DFT results

[GGA-PBEsol] diffusion of the pair of substitutional Al and a vacancy on Ta sites along the (10-13) twin boundary in WC-type TaN (remark: not checked against measurements; not relaxed in its magnetic state): excess migration barrier over bulk for the easiest direction = -0.88 eV, migration barrier in the easiest direction minus the bulk's, plus the segregation energy = -3.79 eV
[GGA-PBEsol] diffusion of the B interstitial or interstitialcy along the Σ5 (310)[001] symmetric tilt grain boundary in diamond-cubic Si, charge 0 (remark: not checked against measurements; a filled level lies in the conduction band, so the defect's own charge may not be the cell's): excess migration barrier over bulk for the easiest direction = 0.17 eV, migration barrier in the easiest direction minus the bulk's, plus the segregation energy = -0.38 eV
[GGA-PBEsol] diffusion of the Al self-interstitial along the coincidence interface of RuAl(110) with O-terminated α-quartz SiO2(0001), periodic interface cell with 10:6 surface cells, 0° between the lattices, SiO₂ strain 1.1% × -1% (remark: the same calculation in r2SCAN missed its lab check; an idealized interface; not relaxed in its magnetic state; the defect's lowest form includes an antisite, and might come apart; a path might leave an antisite behind; the interface was relaxed in a higher electronic state): excess migration barrier over bulk for the easiest direction = 1.39 eV, migration barrier in the easiest direction minus the bulk's, plus the segregation energy = -4.32 eV